Computed values

Q: What does r2SCAN+rVV10 give for orthorhombic NbP2Se7 [No. 55]?
A: The density is 4.63 g/cm³, the energy above competing phases is 0 meV/atom and the cohesive energy is 3.64 eV/atom.

Task: estimate the r²SCAN result for monoclinic BaMnRuH6 [No. 9].
Answer: density 4.83 g/cm³, energy above competing phases -28 meV/atom and cohesive energy 3.24 eV/atom